Computed values

formula  system  functional  remark  average length of the bonds undergoing the stretching vibration [Å]
amorphous InGaZnO4 surface carrying 6.9 × 10¹⁴ OH/cm²  band of the W-F stretch of F bonded to W (the highest in wavenumber of 3 such; one mode per cell) at the reacting site before the step O-WF5* + H2O → O-WF4(OH)* + HF (earlier: WF6 binds at O-H and loses F as HF), 1.2 nm² supercell  GGA-PBEsol  one small patch, and a learned potential made the glass  1.867
β-Si3N4(0001) with 6.0 NH2/nm² and 6.0 NH/nm²  band of the antisymmetric N-C stretch of CH3 bonded to N (one mode per cell) at the reacting site after the step N-H* + SiMe3(NMe2) → N-SiMe2(NMe2)* + CH4, 1.5 nm² supercell  rev-vdW-DF2  the product may have lower forms  1.457
α-cristobalite SiO2(101) with 4.9 single silanols per nm²  band of the symmetric Si-C stretch of CH3 bonded to Si (mixed with the symmetric Si-O stretch of O bonded to two Si; one mode per cell) at the reacting site before the step O-SiMe3* + AlCl3 → O-AlCl2* + SiMe3Cl (earlier: SiMe3(NMe2) binds at O-H and loses NMe2 as HNMe2), 1.6 nm² cell  GGA-PBEsol  -  1.864
pristine m-HfO2(-111) surface  band of the Mo-O stretch of O bonded to Hf and Mo (one mode per cell) at the reacting site after the step MoCl5 → MoCl4* + Cl*, 1.3 nm² supercell  GGA-PBEsol  the product may have lower forms  1.752